DFT results

Compound & Symmetry & Case & Theory & Remark & Result \\
\hline
NbWMo2Se8 & Imm2 & neutral W-on-Se antisite (site 2 of 4), 24-atom cell & rVV10 & - & density of states within about 0.4 eV of the Fermi level 0.467 states/eV per atom \\
Sc6Ag5Bi & C2/m & Nb substituting for Sc (next to 6 Ag, 2 Bi and 6 Sc), 1 in 12 & BEEF-vdW & - & density of states within about 0.4 eV of the Fermi level 0.980 states/eV per atom \\
2H-TaS$_2$ & - & hafnium-for-tantalum substitution, x_Hf = 4.17% & r²SCAN+D3(BJ) & doubtful: the cells may differ in a second way, such as a distortion that only some of them made, so their differences needn't come from the stated change & density of states within about 0.4 eV of the Fermi level 0.553 states/eV per atom \\
SnGe3Si9C & Cm & - & DFT-PBEsol & - & density of states within about 0.4 eV of the Fermi level 0.086 states/eV per atom; shear modulus (Hill average) 56.81 GPa; Young's modulus (Hill average) 139.9 GPa; highest zone-centre vibration of the computed cell 701.5 cm⁻¹; energy of mixing from Ge4Si9C and Sn4Si9C in the Cm structure 9.534 meV/atom; Poisson's ratio (Hill average) 0.232 \\
Y$_2$RuAgC & P4/mmm, tetragonal & lanthanum-for-yttrium substitution, 1/12 substitution & DFT (r2SCAN) & - & density of states within about 0.4 eV of the Fermi level 0.436 states/eV per atom \\
Nb2Mo2S3Se5 & Cm & - & GFN1-xTB (tight binding) & - & density of states within about 0.4 eV of the Fermi level 0.686 states/eV per atom \\
MoAl & Fd$\bar{3}$m, cubic & germanium-for-aluminum substitution, 1/16 substitution & DFT (r2SCAN) & doubtful: the average over energy may be far from the value at the Fermi level itself, and can even change the other way & density of states within about 0.4 eV of the Fermi level 0.326 states/eV per atom \\
trigonal Mo2TiWS8 & P3m1, no. 156 & neutral sulfur vacancy (V_S) (site 2 of 8), supercell of 36 atoms & optB88-vdW & - & density of states within about 0.4 eV of the Fermi level 0.200 states/eV per atom \\